Simulation summary

Task: estimate the r2SCAN result for Al2Co3Si4 (space group P-3m1).
Answer: total solar absorptance of a smooth, flat surface 37 %, localized surface plasmon resonance quality factor −ε1/ε2 at 633 nm 0.66, reflectance at 633 nm 60 %, luminous transmittance in daylight (10 nm film) 44 %, 633 nm reflectivity contrast between light polarizations 1 points and ratio of the two largest principal plasma energies (smaller/larger) 1

Task: estimate the r2SCAN result for NiScSi2 (space group Cmcm).
Answer: calculated E_gap 0.0 eV

Task: estimate the DD-r²SCANH result for NaK2BP2 (space group C2/m).
Answer: excess of the smallest direct bandgap over the fundamental bandgap at the DD-r2SCANH level 0.17 eV

Q: What does PBEsol give for CuY2O2 (space group I4/mmm)?
A: The crystal density is 5.30 g/cm^3 and the density of states at the Fermi level is 0.21 per eV per atom.